First-principles data

DFT-LDA run on orthorhombic HfO2 (Pca21), biaxially strained by +1% in the (001) plane finished: electron effective mass m* = 1.77 m_e
MACE-MPA-0 (machine-learned potential) run on TiSnS4, sheet, +1.5% uniaxial strain along a shortest lattice vector finished: strain-induced change in total energy = 1.862 meV/atom, uniaxial stress (tension positive) = 1.060 N/m